According to HSE06, ordered BeSe0.5S0.5 (space group P-4m2, #115) has a volume of 15.6 Å³ per atom.

According to r²SCAN+rVV10, ordered HfSe1.5S1.5 (space group Pm, #6) has a lattice thermal conductivity in its best direction at 300 K by the Boltzmann equation in r2SCAN of 16.47 W/(m K).

At the r²SCAN level, ZrMnB4 (space group P6/mmm, #191) shows a formation energy of -0.67 eV per atom.

At the r²SCAN level, Na2Zn2SiS5 (space group P2_1, #4) shows an electronic permittivity of 4.35, a lowest optical vibration at Γ of 54 cm⁻¹ and a highest vibration at Γ, with the longitudinal shift of 564 cm⁻¹.

According to r²SCAN, the (10-12) face of NaNb3O5F6 (space group P6_322, #182) has a surface energy of 0.41 J/m².

According to r²SCAN, YTiO3F (space group C2/m, #12) has a formation energy of -3.75 eV per atom.

According to r²SCAN, Sr2LaZnTe2 (space group P-3m1, #164) has a density of 4.92 g/cm³, an energy above competing phases of 231 meV/atom, a cohesive energy of 3.49 eV/atom and a states at Fermi level of 0.54 per eV per atom.

At the r²SCAN level, LaRuSi3 (space group Cmmm, #65) shows a bulk modulus of 113 GPa.

At the r²SCANh level, MgMo2O4 (space group Fd-3m) shows a magnetic moment of 0.00 μB per atom.

According to r²SCAN, Cr3Co2CP (space group Fd-3m, #227) has a largest atomic moment of 1.96 μB, a magnetisation of 0.08 T, a size of the spin polarisation at Fermi level of 85 % and a lead of parallel spins over the best other order of -43 meV per magnetic atom.

According to r²SCAN+rVV10, the (221) face of NiSnSe (space group P2_13, #198) (without spin polarization) has a surface energy of 1.01 J/m².

According to HSE06, HgGa2GeP4 (space group Pmn2_1, #31) has a volume of 21.3 Å³ per atom.

At the r²SCAN level, Sc5S4Cl2 (space group P3m1, #156) shows a magnetic moment of 0.00 μB per atom.

At the r²SCAN level, the (10-2) surface of Pd4Pt16As5Se11 (space group P1) shows a surface energy of 0.71 J/m².

At the isotropic Eliashberg theory in r²SCAN level, TiNbAl2 (space group P4/mmm, #123) (spin-orbit: if heavy) shows a superconducting temperature by isotropic Eliashberg theory in r2SCAN, with any correction for spin-orbit coupling of 1.2 K.

At the r²SCAN level, ordered Cs1.5K0.5ReN3 (space group Cmc2_1, #36) shows a volume of 23.1 Å³ per atom.

According to r²SCAN, Li2CN2 (space group R-3) has a density of 1.30 g/cm³, an energy above competing phases of 101 meV/atom and a cohesive energy of 4.73 eV/atom. When Li2CN2 (tetragonal, I4/mmm) is measured, the density is 1.51 g/cm³.

At the r²SCANh level, lutetium tungstate (Lu2W3O12) (space group C2/c, #15) (remark: without LO-TO splitting) shows a highest zone-center phonon of 971 cm⁻¹.

According to PBEsol, Dy2HfRu3 (space group P4/mmm, #123) has a shear modulus of 66 GPa and a Young's modulus of 173 GPa.

According to HSE06, beta-Ca2SiO4 (space group P21/c) has a theoretical band gap of 6.65 eV.

According to HSE06, TaOsZnAl (space group F-43m) has a theoretical band gap of 0.64 eV.

According to r²SCAN, the (100) face of zinc aluminum telluride (ZnAl2Te4) (space group I-4, #82) has a surface energy of 0.43 J/m².

According to r²SCAN+rVV10, La3YSb4Te4 (space group P4mm, #99) has a field gradient Vzz at Sb of -45.16 10²¹ V/m², an asymmetry η of the gradient at Sb of 0.00 and a frequency of ¹²¹Sb's highest NQR line of 177.9 MHz.

According to HSE06, AsTe2 (space group C2, #5) has a theoretical band gap of 0.62 eV.